compound, space group, functional, K0 [GPa]
Fe6CoGe, No. 160, DFT (r2SCAN), 168
double perovskite Ba2NiMoO6, -, r2SCAN+U, 144